B2GP-PLYP-D3(BJ)//ωB97X-D3(BJ) gives the gas-phase DI channel e⁻ + Te(SiH₃)Cl → 2e⁻ + Te(SiH₃)⁺ + Cl (remark: not checked against measurements) a thermochemical threshold energy at 0 K of 10.91 eV.
scalar-relativistic LDA gives the isolated neutral He–Bi diatomic system (lowest state found, E(AB) − E(A) − E(B)) (remark: not checked against measurements; lacks spin-orbit coupling, which matters here) an interaction energy (3.25 Å apart) of 0.000 eV.
scalar-relativistic r²SCAN predicts that an isolated pair of neutral F and Ar atoms (lowest electronic state found, spin-unrestricted) has an expectation value of S² (0.1 Å apart) of 1.75, an expectation value of S² (0.125 Å apart) of 3.75, an expectation value of S² (0.15 Å apart) of 3.75, an expectation value of S² (0.2 Å apart) of 3.75, an expectation value of S² (0.25 Å apart) of 3.75 and an expectation value of S² (0.3 Å apart) of 3.76.
RPBE//r²SCAN+rVV10 gives a neutral Ga atom on Ge's site in hydrogen-passivated germanium (001) surface with 2×1 periodicity (surface cell area 1.28 nm²) (remark: r2SCAN+rVV10 missed its lab check) a segregation energy from the ninth atomic layer to the top atomic layer (negative if favourable) of 0.13 eV, a segregation energy from the ninth atomic layer to the second atomic layer (negative if favourable) of 0.12 eV, a segregation energy from the ninth atomic layer to the third atomic layer (between the dimer rows) (negative if favourable) of -0.12 eV, a segregation energy from the ninth atomic layer to the third atomic layer (under a dimer row) (negative if favourable) of 0.26 eV, a segregation energy from the ninth atomic layer to the fourth atomic layer (between the dimer rows) (negative if favourable) of -0.04 eV and a segregation energy from the ninth atomic layer to the fourth atomic layer (under a dimer row) (negative if favourable) of 0.16 eV.
binary-encounter-Bethe (BEB) theory on Hartree-Fock orbitals with an ωB97M-V threshold gives gaseous BiF (name: bismuth monofluoride) (remark: not checked against measurements) a total electron-impact ionization cross section at 70 eV of 5.53 Å², a total electron-impact ionization cross section at 100 eV of 5.25 Å², a total electron-impact ionization cross section at 200 eV of 4.10 Å², a total electron-impact ionization cross section at 500 eV of 2.41 Å² and a total electron-impact ionization cross section at 1000 eV of 1.46 Å².
r²SCAN-D4//ωB97X-D3(BJ) gives the gas-phase ion-pair formation e⁻ + PH2(NHMe) → PH(NHMe)⁺ + H⁻ + e⁻ (remark: not checked against measurements) a thermochemical threshold energy at 0 K of 9.47 eV.
HSE06 gives interstitial Al in diamond cubic Si [Fd-3m] (remark: a further charge may be stable; a lower state may be missing; this method missed its lab check) a lowest stable charge of 0.00 e.
PBE0-D3(BJ)/SMD//B3LYP-D4 predicts that the reaction of OH⁻(aq) with the silicon nitride model cage Si₄(NH)₆ that breaks the Si–N bond of SiF-NH at one corner (remaining corners terminated with H) (3 additional explicit H₂O, etchant at 1 mol L⁻¹, associative reaction path) (remark: this method missed its lab check; ωB97M-V's Si-N barriers are far below those from measured etch rates) has a Gibbs energy barrier at 25 °C (largest rise from the reactants or any minimum reached first) of 54.5 kJ/mol and a log10 of the Eyring rate per bond in s⁻¹ (25 °C, 1 mol/L of etchant) of 3.2.
HSE06-D3(BJ)//r²SCAN+rVV10 predicts that the reaction O-SiMe2(NMe2)* → O-SiHMe2* + MeN=CH2 (β-hydride elimination; following O-H* + SiMe2(NMe2)2 → O-SiMe2(NMe2)* + HNMe2; the grafted Si is bonded to one O of the surface) on α-cristobalite SiO2(101) with 4.9 single silanols per nm² (1.63 nm² cell) (remark: not checked against measurements) has a reaction energy (to the separated products) of 2.40 eV, a reaction energy (to the adsorbed products, before desorption) of 2.13 eV and a desorption energy of the gaseous product of 0.27 eV.
transition-state theory on RPBE//r²SCAN+rVV10 gives the reaction N-H* + AlBr3 → N-AlBr2* + HBr (first ligand exchange) on AlN(10-10), with one NH2 on each top Al and one H on each top N (0.93 nm² cell) (remark: r2SCAN+rVV10 missed its lab check on barriers; the products lie above the transition state) a log10 of the rate constant of crossing the barrier in s⁻¹ (from the adsorbed state, 100 °C) of 5.5, a log10 of the rate constant of crossing the barrier in s⁻¹ (from the adsorbed state, 200 °C) of 6.9, a log10 of the rate constant of crossing the barrier in s⁻¹ (from the adsorbed state, 300 °C) of 7.7 and a log10 of the rate constant of crossing the barrier in s⁻¹ (from the adsorbed state, 400 °C) of 8.3.
HSE06 on r²SCAN geometries predicts that an O atom (bonded to 3 In and 1 Zn; to 3 In without the defect; 2.72 Å from the defect) at an O vacancy holding one H (charge -1; as H on metal; the missing O was bonded to 3 In; nearest metals In at 1.9 Å, In at 2.2 Å, In at 2.4 Å, In at 2.5 Å and Ga at 3.6 Å) in amorphous In-Ga-Zn oxide (In:Ga:Zn = 5:1:6) (remark: such values missed their lab check; a learned potential made the glass; it may ionize in a larger cell; metals trap two of the electrons, and in HSE06 such forms are almost never as stable as charge +1; includes a lasting rearrangement of the glass) has a quadrupole coupling C_Q of ¹⁷O of 1.96 MHz.
HSE06 ΔSCF on r²SCAN+rVV10 geometries gives an F atom (bonded to Hf; accepting an H bond from O; one of 3 alike) of intact adsorbed HfF4 on 4H-SiC(0001) with a monolayer of OH (one on each top Si site) (1.02 nm⁻² coverage) (remark: not checked against measurements; an idealized termination) a core-level F 1s binding-energy shift (relative to F bonded to Hf in gaseous HfF4) of -3.47 eV.